crystal & space group & case & theory & remark & substitutional energy [eV] \\
\hline
YGa$_2$ & P6/mmm & Al$_{\mathrm{Ga}}$ center, 1 in every 16 substituted & SevenNet-l3i5 (machine-learned potential) & - & 0.15 \\
rutile IrO$_2$ & - & F$_{\mathrm{O}}$ center, 1 in every 16 substituted & GGA-PBEsol & - & 0.57 \\
ScNbCo$_2$Sb$_2$ & R3m & Ti$_{\mathrm{Sc}}$ center, 1 in every 4 substituted & MACE-MPA-0 (machine-learned potential) & - & 0.41 \\
Cd$_2$GaTaP$_4$ & Pmm2 & Mg$_{\mathrm{Ga}}$ center, 1 in every 4 substituted & LDA & doubtful: it includes the strain energy of another functional's geometry & 0.32 \\
ordered WGe$_{0.25}$Si$_{1.75}$ & Amm2 & As$_{\mathrm{Si}}$ center (site 3 of 5), 1 in every 14 substituted & GGA-PBEsol & doubtful: it includes the strain energy of another functional's geometry & 1.31 \\
CuO & P6$_3$mc & N$_{\mathrm{O}}$ center, 1 in every 18 substituted & MACE-MPA-0 (machine-learned potential) & doubtful: it relaxed to a cell whose proportions differ from the given one's by over 8% & 2.80 \\
Hf$_2$CH & R$\bar{3}$m & F$_{\mathrm{C}}$ center, 1 in every 7 substituted & PET-MAD-S 1.6 (machine-learned potential) & - & -0.10 \\
Ge3Si5 & P3m1 & P substituting for Ge (site 3 of 3), 1 in 12 & MACE-MPA-0 (machine-learned potential) & - & -0.21 \\
Bi$_3$SbSe$_3$Te$_3$ & P1 & Sn$_{\mathrm{Bi}}$ center (site 1 of 3), 1 in every 9 substituted & r²SCAN+D3(BJ) & - & 0.26 \\
wurtzite InN & P6$_3$mc & Pb$_{\mathrm{In}}$ center, 1 in every 18 substituted & r²SCAN & - & 1.97 \\
TiNb$_2$TaC$_4$ & P2/m & Hf$_{\mathrm{Ta}}$ center, 1 in every 4 substituted & r²SCAN+D3(BJ)+SOC & doubtful: it includes the strain energy of another functional's geometry & -0.64 \\
In$_2$NAs & P3m1 & O$_{\mathrm{N}}$ center, 1 in every 9 substituted & SevenNet-l3i5 (machine-learned potential) & - & -2.58 \\
BiSbTe$_3$ & - & Mn$_{\mathrm{Bi}}$ center in a sheet, 1 in every 4 substituted & GGA-PBEsol & - & 0.81 \\
C$_2$As$_2$Te & P$\bar{3}$m1 & I$_{\mathrm{Te}}$ center, 1 in every 7 substituted & r²SCAN+D3(BJ) & doubtful & 0.76 \\
antifluorite Rb2Te & Fm-3m & P substituting for Te, 1 in 8 & GGA-PBEsol & - & 3.15 \\
ordered In$_{0.25}$Al$_{0.75}$As$_{0.25}$Sb$_{0.75}$ & R3m & Cd$_{\mathrm{In}}$ center, 1 in every 4 substituted & r²SCAN & - & 0.47 \\
InGa$_2$Al$_3$As$_6$ & P1 & C$_{\mathrm{As}}$ center (site 4 of 6), 1 in every 12 substituted & GGA-PBE & - & 2.84 \\
MgZnAl4S8 & I-4m2 & Pb substituting for Al, 1 in 8 & PET-OMat-S (machine-learned potential) & - & 3.04 \\
MgZn3O4 & P3m1 & N substituting for O (site 1 of 4), 1 in 16 & LDA & doubtful: it includes the strain energy of another functional's geometry & 4.63 \\
ordered W$_{0.5}$Mo$_{0.5}$S$_{1.25}$Se$_{0.75}$ & Cm & In$_{\mathrm{Mo}}$ center (next to 5 S and 1 Se), 1 in every 4 substituted & GGA-PBEsol & doubtful: it includes the strain energy of another functional's geometry & 5.26 \\
SnSiO4 & P-421m & Bi substituting for Sn, 1 in 4 & GGA-PBEsol & - & 3.32 \\
GaAlCO & P3m1 & Si$_{\mathrm{Al}}$ center, 1 in every 9 substituted & PET-MAD-S 1.6 (machine-learned potential) & - & 2.13 \\
Zr$_4$C$_3$N & R$\bar{3}$m & B$_{\mathrm{C}}$ center (site 2 of 2), 1 in every 12 substituted & r²SCAN & doubtful: it includes the strain energy of another functional's geometry & 1.24 \\
GeSi5 & P-1 & P substituting for Ge, 1 in 4 & LDA & doubtful: it includes the strain energy of another functional's geometry & 0.06 \\